Calculated properties

Compound  System  Theory  Remark  Result
O abstraction from CH₂C(CH₂)CH₂O* by the Ru(101̄1) surface to give tmm* + O*  tmm: trimethylenemethane  harmonic transition-state theory on rev-vdW-DF2  this method missed its lab check on barriers  base-10 logarithm of the forward reaction rate constant in s⁻¹ at 200 °C 7.5; base-10 logarithm of the forward reaction rate constant in s⁻¹ at 300 °C 8.6; base-10 logarithm of the forward reaction rate constant in s⁻¹ at 400 °C 9.3; log10 of the reverse rate constant in s⁻¹ at 300 °C, per site at unit coverages -1.7
CH₂NH* dissociation into CH₂* and NH* on Mo(111)  -  harmonic transition-state theory on r2SCAN+rVV10//rev-vdW-DF2  the same calculation in rev-vdW-DF2 missed its lab check on barriers  base-10 logarithm of the forward reaction rate constant in s⁻¹ at 200 °C 4.2; base-10 logarithm of the forward reaction rate constant in s⁻¹ at 300 °C 5.8; base-10 logarithm of the forward reaction rate constant in s⁻¹ at 400 °C 6.9; log10 of the reverse rate constant in s⁻¹ at 300 °C, per site at unit coverages 0.2; base-10 logarithm of the reactive sticking coefficient at 300 °C 0.0